Computed values

At the r²SCAN+rVV10 level, a neutral native C interstitial in rhombohedral CrRbC2O6 [#148] (40 atoms/cell) shows a net spin moment of the cell of 12 μB and a largest spin moment on one atom of 2.568 μB.
At the DFT (r2SCAN) level, rhombohedral In4PAs3 [#166] shows a density of states within about 0.4 eV of the Fermi level of 0.450 states/eV per atom.